DFT results

Boltzmann equation in r2SCAN run on monoclinic hafnium molybdate (C2/c, monoclinic) finished: share of the lattice thermal conductivity that is tunnelling between modes at 300 K by the Boltzmann equation in r2SCAN = 16.62 %, ratio of the best direction's lattice thermal conductivity to the worst's at 300 K by the Boltzmann equation in r2SCAN = 1.54, lattice thermal conductivity in its worst direction at 300 K by the Boltzmann equation in r2SCAN = 1.95 W/(m K), mean width of the phonons, as a share of their frequency, at 300 K by the Boltzmann equation in r2SCAN = 2.56 %, mean lattice thermal conductivity at 300 K by the Boltzmann equation in r2SCAN = 2.44 W/(m K)
Boltzmann equation in r2SCAN+rVV10 run on hexagonal beryllium telluride (P63mc, hexagonal) finished: share of the lattice thermal conductivity that is tunnelling between modes at 300 K by the Boltzmann equation in r2SCAN = 0.12 %, ratio of the best direction's lattice thermal conductivity to the worst's at 300 K by the Boltzmann equation in r2SCAN = 1.33, lattice thermal conductivity in its worst direction at 300 K by the Boltzmann equation in r2SCAN = 47.22 W/(m K), mean width of the phonons, as a share of their frequency, at 300 K by the Boltzmann equation in r2SCAN = 0.21 %, mean lattice thermal conductivity in r2SCAN with dispersion forces at 300 K = 57.7 W/(m K)
Boltzmann equation in r2SCAN+rVV10 run on tetragonal RbMnP (P4/nmm, tetragonal) finished: share of the lattice thermal conductivity that is tunnelling between modes at 300 K by the Boltzmann equation in r2SCAN = 1.00 %, ratio of the lattice thermal conductivity in r2SCAN with dispersion forces at 300 K in the best direction to that in the worst = 4.3, mean width of the phonons, as a share of their frequency, in r2SCAN with dispersion forces at 300 K = 1.0 %
Boltzmann equation in r2SCAN run on ZnAlAsS (R3m) finished: share of the lattice thermal conductivity that is tunnelling between modes at 300 K by the Boltzmann equation in r2SCAN = 0.56 %, ratio of the best direction's lattice thermal conductivity to the worst's at 300 K by the Boltzmann equation in r2SCAN = 1.00, lattice thermal conductivity in r2SCAN at 300 K in the worst direction = 17.5 W/(m K), mean width of the phonons, as a share of their frequency, at 300 K by the Boltzmann equation in r2SCAN = 0.99 %, mean lattice thermal conductivity at 300 K by the Boltzmann equation in r2SCAN = 17.55 W/(m K)